Computed values

formula; space group; system; functional; remark; result; experimental value
Ru2CuAl2; I4mm; -; DFT (PBEsol); -; cell volume per atom 13.0 Å³/atom; -
cubic Laves phase LaOs2; -; -; hybrid DFT (HSE06); -; calculated energy gap 0.00 eV; band gap 0 eV (C15, a metal, no gap)
MgPtAl; P63/mmc; -; PET-OMat-S (machine-learned potential); -; ΔHf -0.80 eV atom⁻¹; -
Na2TiAlTe4; P-3m1; 1 + 1 superlattice; DFT (PBEsol); -; "near-Fermi-level density of states (DOS, window half-width ≈ 0.4 eV) 0.372 states/eV per atom; spin polarisation of the electronic states near the Fermi level 51.49 %; largest local magnetic moment (spin contribution) 0.667 Bohr magnetons"; -
Mg2TaPt3; P4/mmm; -; DFT (PBEsol); -; near-Fermi-level density of states (DOS, window half-width ≈ 0.4 eV) 0.409 states/eV per atom; -
CuCoO2 delafossite; -; -; DFT (r2SCAN); -; ΔHf -1.14 eV atom⁻¹; -
Au3GaSe4; I-42m; -; DFT (PBEsol); -; ΔHf -0.08 eV atom⁻¹; -
Mg2Ag2AsP; P4mm; 1 + 1 superlattice; PET-OMAD-S (machine-learned potential); -; cell volume per atom 17.9 Å³/atom; -
GdVO4; I41/amd; -; DFT (r2SCAN); -; magnetization M 1.17 μB/atom; -
Ba2Cd; I4/mmm; -; r2SCAN+D4; doubtful: it includes the strain energy of another functional's geometry; ΔHf -0.24 eV atom⁻¹; -
CrMoP2; P-3m1; 1 + 1 superlattice; DFT (r2SCAN); -; cell volume per atom 13.3 Å³/atom; -
Sr3MgSe4; P4/mmm; -; DFT (r2SCAN); -; cell volume per atom 28.7 Å³/atom; -
RuAl2; Pnma; -; revTPSS; -; near-Fermi-level density of states (DOS, window half-width ≈ 0.4 eV) 0.382 states/eV per atom; -
Sr4Ag4AsPBi2; P3m1; 1 + 1 superlattice; OFR2; -; ΔHf -0.70 eV atom⁻¹; -
Hf4GaSn; P4/mcc; 1 + 1 superlattice; DFT (PBEsol); -; cell volume per atom 20.5 Å³/atom; -
zinc-blende boron phosphide; F-43m; -; DFT (LDA); -; "directional harmonic mean hole mass ⟨1/mh*⟩⁻¹ 0.280 m₀; median optical transition energy 5.993 eV"; -